DFT results

Q: What does HSE06 (partly with r²SCAN force constants) + T-matrix give for a zinc interstitial defect in 4H-carborundum (P6$_{3}$mc) (4H polytype, charge +2) (remark: not checked against measurements; the defect's scattering is probably a little low; a weak resonance can come from the cell's size)?
A: The phonon frequency at the scattering resonance is 5.3 THz.